Q: What does transition-state theory on optB88-vdW//r²SCAN+rVV10 give for Mo(CO)6 adsorbed on a full inhibitor layer of methanesulfonic acid (bound by MeSO3H + OH* → CH3SO3* + H2O; 3.4 per nm²) on amorphous SiO$_{2}$ film surface with an areal OH density of 4.1/nm² (supercell area of 1.45 nm²) (remark: not checked against measurements; one patch of a glass that a learned potential made; the slab has a lower form; with estimated vibrations)?
A: The k$_{B}$ T² d ln k$_{des}$/dT for molecular desorption at 250 °C is 0.67 eV, the log10 of the molecular desorption rate constant in s⁻¹ at 150 °C is 8.4, the log10 of the molecular desorption rate constant in s⁻¹ at 250 °C is 10.0 and the log10 of the molecular desorption rate constant in s⁻¹ at 350 °C is 11.0.